Calculated properties

NbC/7 ML AlN/GaN at +0% strain with In in channel plane 2
functional: PBE
remark: planes in order from the GaN
least buckling of a nitride plane: 0.58 Å
depth of the electron gas: 3.98 Å

Hf on nitride planes Al·Al·Al·Ga·Al·Al on GaN at −0.6% strain, In in channel plane 2
functional: LDA
remark: planes in order from the GaN
least buckling of a nitride plane: 0.56 Å
depth of the electron gas: 3.37 Å